DFT results

[HSE06 hybrid DFT] Si-I, Au–N defect pair (Au_{Si}–N_{Si}), charge -1, spin 1/2, about Cs symmetry, nucleus: Si with 4 Si at 2.35 to 2.37 Å, 3.78 Å from the atom with the most spin, mean of 2 alike (remark: the isotropic part lacks core polarization): isotropic hyperfine interaction with the ²⁹Si nucleus = -26.5 MHz, silicon-29 dipolar hyperfine coupling constant (A∥ − A_iso)/2 = -3.87 MHz